Compound & System & Functional & Remark & Result \\
\hline
loss of OH from gas-phase SiCl$_2$(OH)$_2$⁺ to form SiCl$_2$(OH)⁺ & - & ωB97M-V//ωB97X-D3(BJ) & not checked against measurements & energy of dissociation at 0 K 2.09 eV \\
wurtzite ZnO alloyed with Be at 25% of the cation sites & (0001) film, in-plane biaxial strain +2%, a single quasi-random Zn$_{36}$Be$_{12}$O$_{48}$ configuration & r²SCAN+rVV10 & - & average Bader charge per Zn atom 1.29 e; average Bader charge per Be atom 1.77 e; average Bader charge per O atom -1.41 e \\